Calculated properties

Crystal & Symmetry & Theory & ΔE$_f$ [eV/atom] \\
\hline
AuGe$_4$P$_2$ & C2/m & PBEsol & 0.02 \\